{"formula": "Ca4RhGa", "sg": "C2/c", "xc": "r2SCAN", "spectral reflectance R(λ) at 450 nm [%]": 48, "spectral reflectance R(λ) at 550 nm [%]": 57, "spectral reflectance R(λ) at 633 nm [%]": 59, "spectral reflectance R(λ) at 650 nm [%]": 60}
{"formula": "Ce1 I8 Pb1 Tl2", "sg": "P2/m", "xc": "r2SCAN+rVV10", "mean Bader atomic volume of thallium [Å^3]": 32.9, "mean Bader atomic volume of lead [Å^3]": 27.1, "mean Bader atomic volume of cerium [Å^3]": 20.6, "mean Bader atomic volume of iodine [Å^3]": 52.4}